Simulation summary

| Compound | Symmetry | System | Theory | Remark | Result |
|---|---|---|---|---|---|
| LiTi3O6 | C2/c | - | DFT-r2SCAN | - | formation energy per atom -3.14 eV atom⁻¹ |
| ScHf2NbCo8 | R3m | (02-21) surface | DFT-r2SCAN | - | surface energy per unit area 2.51 J/m^2 |
| monoclinic IrBiO4 | P21/c | - | r2SCAN+DMFT at 600 K, paramagnetic, with an assumed rate for phonons | with mostly assumed scattering | DMFT-calculated specific electrical resistance at 600 K 166 micro-ohm cm; thermoelectric power calculated within DMFT at 600 K 9.5 uV/K |
| alpha-Sr2CrO4 | I4/mmm | - | r2SCAN, with independent particles | - | film extinction coefficient at 248 nm 0.65; Re(ñ) of the film at 248 nm 1.86 |
| α-AlCaF5 | - | - | DFT-r2SCAN | - | volumetric mass density 2.94 g/cm^3; E_hull (compound itself excluded from the hull) 5 meV/atom; cohesive energy per atom 5.46 eV atom⁻¹ |
| monoclinic Pt3RhSb8(10-2) surface | P2/m | - | r2SCAN+rVV10 | - | work function Φ 4.57 eV |
| L12 AuPd3 | - | - | DFT-r2SCAN | - | vF (rms) 4.82 10⁵ m/s |
| tetragonal Al7Sr2Ge(001) surface | P4mm | - | DFT-r2SCAN | - | surface energy per unit area 0.85 J/m^2 |